Simulation summary

DFT (r2SCAN) gives BiNiIrO6 (P42nm) an antiferromagnetic-to-paramagnetic transition temperature of 125 K, a mean-field estimate of the ordering temperature of 171 K, a Weiss constant θ of 31 K, a magnon bandwidth W of 89 meV, a maximum magnon velocity of 13 km/s and a lowest spin-wave speed c_min of 10 km/s.
DFT (r2SCAN) gives YZr2Co2 (I4/mmm) (remark: The state that began with all its spins parallel has lost its moments, and lies 2.8 meV per spin above this order in r2SCAN, which is far less than parallel spins do in the model. So its spins don't follow the model, and none of these values can be relied on) an antiferromagnetic-to-paramagnetic transition temperature of 98 K, a mean-field estimate of the ordering temperature of 140 K, a Weiss constant θ of -92 K and a maximum magnon velocity of 43 km/s.
DFT (r2SCAN) predicts that Fe2SiS4 (Pnma) has an antiferromagnetic-to-paramagnetic transition temperature of 121 K, a mean-field estimate of the ordering temperature of 219 K, a magnon bandwidth W of 45 meV and a maximum magnon velocity of 6.9 km/s. In the lab, it shows a Néel temperature of 126 K (olivine).
DFT (r2SCAN) gives AlFeO3 (Pnma) an antiferromagnetic-to-paramagnetic transition temperature of 250 K, a mean-field estimate of the ordering temperature of 411 K, a Weiss constant θ of -524 K, a magnon bandwidth W of 47 meV, a maximum magnon velocity of 14 km/s and a lowest spin-wave speed c_min of 10 km/s.
r2SCAN+U predicts that PdEu (Cmcm) has an antiferromagnetic-to-paramagnetic transition temperature of 73 K, a mean-field estimate of the ordering temperature of 89 K, a Weiss constant θ of -33 K, a magnon bandwidth W of 10 meV and a maximum magnon velocity of 3.7 km/s.
DFT (r2SCAN) gives Nb5VSn2 (P-4m2) an antiferromagnetic-to-paramagnetic transition temperature of 189 K and a Weiss constant θ of 264 K.
DFT (r2SCAN) gives RhFeScSi2 (I-4m2) (remark: The state that began with all its spins parallel has lost its moments, and lies 30 meV per spin above this order in r2SCAN, which is far less than parallel spins do in the model. So its spins don't follow the model, and none of these values can be relied on) an antiferromagnetic-to-paramagnetic transition temperature of 225 K, a mean-field estimate of the ordering temperature of 361 K and a lowest spin-wave speed c_min of 74 km/s.
DFT (r2SCAN) predicts that NiV (Pmma) (remark: The state that began with all its spins parallel has moments of quite other sizes, and lies 51 meV per spin above this order in r2SCAN, which is far less than in the model. So its spins don't follow the model, and none of these values can be relied on) has an antiferromagnetic-to-paramagnetic transition temperature of 243 K, a mean-field estimate of the ordering temperature of 500 K and a magnon bandwidth W of 345 meV.
DFT (r2SCAN) gives Pd2CoTe4 (C2/m) an antiferromagnetic-to-paramagnetic transition temperature of 171 K, a mean-field estimate of the ordering temperature of 194 K, a Weiss constant θ of 97 K and a magnon bandwidth W of 102 meV.
DFT (r2SCAN) predicts that CrTaZr (Imma) has an antiferromagnetic-to-paramagnetic transition temperature of 550 K, a magnon bandwidth W of 252 meV, a maximum magnon velocity of 85 km/s and a lowest spin-wave speed c_min of 32 km/s.
DFT (r2SCAN) predicts that Mn2MoNb3 (P4/mmm) has an antiferromagnetic-to-paramagnetic transition temperature of 1160 K, a mean-field estimate of the ordering temperature of 1410 K, a Weiss constant θ of 1090 K, a magnon bandwidth W of 494 meV and a maximum magnon velocity of 47 km/s.
DFT (r2SCAN) gives Fe3At8 (C2/m) an antiferromagnetic-to-paramagnetic transition temperature of 185 K, a mean-field estimate of the ordering temperature of 315 K, a Weiss constant θ of -162 K, a magnon bandwidth W of 55 meV, a maximum magnon velocity of 20 km/s and a lowest spin-wave speed c_min of 7.4 km/s.
DFT (r2SCAN) predicts that α-Fe2O3 (R-3c) has an antiferromagnetic-to-paramagnetic transition temperature of 986 K, a mean-field estimate of the ordering temperature of 1240 K, a Weiss constant θ of -1200 K, a magnon bandwidth W of 142 meV, a maximum magnon velocity of 44 km/s and a lowest spin-wave speed c_min of 36 km/s. Measurements on Fe2O3 (R-3c) find a Néel temperature of 956 K (α, weak ferromagnet) and a Curie-Weiss temperature of -2000 K (hematite).
DFT (r2SCAN) gives Ca2CoAuN (P4/mmm) an antiferromagnetic-to-paramagnetic transition temperature of 348 K, a mean-field estimate of the ordering temperature of 777 K, a magnon bandwidth W of 543 meV and a maximum magnon velocity of 310 km/s.
DFT (r2SCAN) predicts that GeV2O4F2 (Pnma) has an antiferromagnetic-to-paramagnetic transition temperature of 69 K, a magnon bandwidth W of 52 meV and a lowest spin-wave speed c_min of 5.5 km/s.
DFT (r2SCAN) gives MnMgB4 (Cmmm) an antiferromagnetic-to-paramagnetic transition temperature of 315 K, a mean-field estimate of the ordering temperature of 560 K, a Weiss constant θ of -124 K, a magnon bandwidth W of 175 meV and a lowest spin-wave speed c_min of 40 km/s.